Calculated properties

1. single substitutional Ni impurity in the surface plane of Ta(110): rev-vdW-DF2 height of Ni relative to the top atomic plane of the clean surface -0.26 angstrom, Ni displacement from the ideal lattice site 0.26 angstrom, minimum Ni–Ta interatomic distance 2.56 angstrom, Bader effective charge of Ni -0.77 e, largest shift in a host atom's position 0.06 angstrom
2. Ni in place of one Rh atom 4.5 Å below the stepped Rh(211) surface: rev-vdW-DF2 height of Ni relative to the top atomic plane of the clean surface -4.56 angstrom, Ni displacement from the ideal lattice site 0.01 angstrom, minimum Ni–Rh interatomic distance 2.65 angstrom, Bader effective charge of Ni 0.17 e, largest shift in a host atom's position 0.04 angstrom
3. one nickel atom incorporated in MnP-type RhSi at the silicon lattice site 4.2 Å below the (011) surface terminated by silicon, axes chosen so that b < a < c: rev-vdW-DF2 height of Ni relative to the top atomic plane of the clean surface -4.25 angstrom, Ni displacement from the ideal lattice site 0.23 angstrom, minimum Ni–Si interatomic distance 2.38 angstrom, minimum Ni–Rh interatomic distance 2.51 angstrom, Bader effective charge of Ni -0.07 e, largest shift in a host atom's position 0.28 angstrom
4. substitutional Ni at a site 2.1 Å below the Mo(110) surface: rev-vdW-DF2 height of Ni relative to the top atomic plane of the clean surface -2.23 angstrom, Ni displacement from the ideal lattice site 0.10 angstrom, minimum Ni–Mo interatomic distance 2.67 angstrom, Bader effective charge of Ni -0.39 e, largest shift in a host atom's position 0.14 angstrom
5. Si-terminated PtSi(011) with one Pt atom 1.0 Å below the surface replaced by Ni, axes chosen so that b < a < c: rev-vdW-DF2 height of Ni relative to the top atomic plane of the clean surface -1.05 angstrom, Ni displacement from the ideal lattice site 0.10 angstrom, minimum Ni–Si interatomic distance 2.25 angstrom, Bader effective charge of Ni -0.29 e, largest shift in a host atom's position 0.15 angstrom